DFT results

formula & space group & method & result \\
\hline
cubic RbVCl6 & F-43m, No. 216 & r2SCAN+rVV10 & density 2.57 g/cm^3; formation energy with respect to competing phases 42 meV/atom; crystal binding energy relative to isolated atoms 3.25 eV atom⁻¹ \\
monoclinic NbMoS3 & P2_1/m, No. 11 & r2SCAN & crystal binding energy relative to isolated atoms 5.24 eV atom⁻¹; D(EF) 0.283 per eV per atom \\
SrCoB & P4/nmm & r2SCAN+rVV10 & density 4.55 g/cm^3; formation energy with respect to competing phases 14 meV/atom; crystal binding energy relative to isolated atoms 4.63 eV atom⁻¹; D(EF) 0.22 per eV per atom \\
monoclinic In2Te2Se & Cc, No. 9 & r2SCAN+rVV10 & electron DOS mass 0.15 m_0; m*e along the lightest axis 0.15 m_0; electron effective mass in the heaviest direction 0.17 m_0; energy separation to the next conduction band at the CBM 0.19 eV; hole density-of-states effective mass 1.23 m_0; smallest principal effective mass of holes 0.42 m_0 \\